Within rev-vdW-DF2, SiH2I on the Ni-terminated (100) surface of δ-Ni2Si (axes b < a < c) bearing 5.7 CO species per nm² (A = 1.05 nm²) (remark: the layer rearranges into a higher form than its reference, and a lower one may exist) is found to have a shortest bond from adsorbate Si to surface Ni of 2.27 Å, a shortest bond from adsorbate I to surface Ni of 2.53 Å, a Si-H bond length within the adsorbate of 1.49 Å and a Si-I bond length within the adsorbate of 2.67 Å.